MACE-MPA-0+D3(BJ) (machine-learned potential) gives 1T-PtS₂ in No. 164 (+2.25% [1-100]/[0001] shear strain) an energy relative to the unstrained structure of 0.405 meV/atom and a τ_shear of 0.302 GPa.
B1WC predicts that MgP in I4/mmm has a calculated energy band gap of 0.8 eV.
evGW@r²SCAN gives CuBC₄N₄ in No. 215 (under biaxial strain of -2.4% in the (001) plane, other dimensions fixed) a calculated energy band gap of 6.3 eV.
r²SCAN gives BaMn₂Bi₂ in No. 139 (external pressure of 2 GPa) a ΔV/V_0 of -4.729 %.